Computed values

H interstitial in 1:2:1 (In:Ga:Zn) amorphous In-Ga-Zn oxide (171-atom supercell, sample 8) was studied in r2SCAN (remark: a learned potential made the glass; the activation energy is too high, to judge by measurements), where its macroscopic migration barrier, highest saddle on the easiest long-range path minus deepest-site energy, q = +1 equals 1.44 eV. interstitial H in amorphous InGaZnO4 of low density (5.24 g/cm³) (168-atom sample no. 8) was studied in r2SCAN (remark: a learned potential made the glass; the activation energy is too high, to judge by measurements), where its macroscopic migration barrier, highest saddle on the easiest long-range path minus deepest-site energy, q = +1 equals 1.25 eV. Within HISS, O-vacancy defect in a-In-Ga-Zn-O of metal composition In:Ga:Zn = 2:3:1 (atomic) (174-atom supercell, sample 4) (remark: a learned potential made the glass; not checked against measurements; corrected for the glass's own relaxation) is found to have a macroscopic migration barrier, highest saddle on the easiest long-range path minus deepest-site energy, q = +2 of 1.36 eV. H interstitial in 4:1:1 (In:Sn:Zn) amorphous In-Sn-Zn oxide (averaged over samples) was studied in HISS (remark: a learned potential made the glass; the activation energy is too high, to judge by measurements on In-Ga-Zn oxides), where its macroscopic migration barrier, highest saddle on the easiest long-range path minus deepest-site energy, q = +1 equals 1.46 eV. H interstitial in 3:1:2 (In:Al:Zn) amorphous In-Al-Zn oxide (averaged over samples) was studied in HISS (remark: a learned potential made the glass; the activation energy is too high, to judge by measurements on In-Ga-Zn oxides), where its macroscopic migration barrier, highest saddle on the easiest long-range path minus deepest-site energy, q = +1 equals 1.44 eV. Within HSE06, interstitial H in amorphous In-Mg oxide (In:Mg = 5:1) (mean over samples) (remark: a learned potential made the glass; the activation energy is too high, to judge by measurements on In-Ga-Zn oxides) is found to have a macroscopic migration barrier, highest saddle on the easiest long-range path minus deepest-site energy, q = +1 of 1.30 eV. Within HSE06, H interstitial in 1:1:1 (In:Sn:Zn) amorphous In-Sn-Zn oxide (150-atom supercell, sample 5) (remark: a learned potential made the glass; the activation energy is too high, to judge by measurements on In-Ga-Zn oxides) is found to have a macroscopic migration barrier, highest saddle on the easiest long-range path minus deepest-site energy, q = +1 of 1.55 eV. Within HISS, interstitial H in amorphous In-Sn oxide (In:Sn = 9:1) (mean over samples) (remark: a learned potential made the glass; the activation energy is too high, to judge by measurements on In-Ga-Zn oxides) is found to have a macroscopic migration barrier, highest saddle on the easiest long-range path minus deepest-site energy, q = +1 of 1.33 eV.